Calculated properties

Crystal	Space group	Case	Theory	Remark	Defect formation energy [eV]
AlGa5Y	#123	neutral interstitial Ga (Ga_i), 28-atom cell, from the pure elements	PBEsol	-	-0.34
SnPb4S5	#12	neutral interstitial S (S_i), 30-atom cell, from the pure elements	rVV10	-	1.27
Al6NiCo3Ru2	#47	neutral Ni on the Ru site (Ni_Ru), 24-atom cell, from the pure elements	HSE06	doubtful: it includes the strain energy of another functional's geometry	0.53
delafossite PdRhO2	-	neutral Rh-site vacancy (V_Rh), 28-atom cell, from the pure elements	BEEF-vdW	doubtful: it includes the strain energy of another functional's geometry	1.28
GaIr2Ti	#139	neutral Ir on the Ga site (Ir_Ga), 32-atom cell, from the pure elements	PBEsol	-	1.24
Al4PtRu3	#166	neutral Al on the Ru site (Al_Ru) (14-fold site), 32-atom cell, from the pure elements	HSE06	doubtful: it includes the strain energy of another functional's geometry	1.08
RhPdZnGa	P4mm	neutral Rh-on-Pd antisite, 32-atom cell, from the pure elements	r²SCAN	-	-0.22
MoTa3S6Se2	#44	neutral interstitial Se (Se_i), 24-atom cell, from the pure elements	r2SCAN+D3(BJ)	-	2.00
AuCaBa2	#160	neutral O interstitial (O_i), 28-atom cell, from the pure elements	BEEF-vdW	doubtful: it includes the strain energy of another functional's geometry	-5.56
AlGaS3	-	neutral S-site vacancy (V_S) (next to 2 Al and 1 Ga) in a sheet, 20-atom cell, from the pure elements	MACE-MPA-0+D3(BJ) (machine-learned potential)	-	2.64
MgRuCo2C	P4/mmm	neutral Mg-on-Co antisite, 30-atom cell, from the pure elements	MACE-MPA-0 (machine-learned potential)	-	0.29
YSc6InN8	P4/mmm	neutral In-on-Sc antisite (site 2 of 3), 32-atom cell, from the pure elements	r²SCAN	-	4.69
ordered W2.5Mo2.5Ge3	#1	neutral Ge-site vacancy (V_Ge) (next to 5 Mo and 5 W), 32-atom cell, from the pure elements	HSE06	doubtful: it includes the strain energy of another functional's geometry	2.10
MnRbO6I	#149	neutral H interstitial (H_i), 27-atom cell, from the pure elements	PBEsol	-	-0.69
In2GeSiO7	#8	neutral Si on the Ge site (Si_Ge), 44-atom cell, from the pure elements	optB88-vdW	doubtful: it includes the strain energy of another functional's geometry	-3.86
NbYAsO	#129	neutral Nb-site vacancy (V_Nb), 32-atom cell, from the pure elements	r²SCAN	doubtful	1.31